- bare Ir(111), reaction Ru(EtCp)2 → Ru(EtCp)* + EtCp* (Ru(EtCp)2 = bis(ethylcyclopentadienyl)ruthenium) at a full inhibitor layer of aniline (bound by aniline → aniline*; 1.3 per nm²), less one molecule per cell,, 1.59 nm² cell: optB88-vdW//r2SCAN+rVV10 (remark: not checked against measurements; from a constrained structure, not a true saddle) apparent barrier (transition state vs. separated reactants) -1.68 eV, shift of the transition-state energy by the inhibitor, inhibited less uninhibited surface, each at its best site 0.26 eV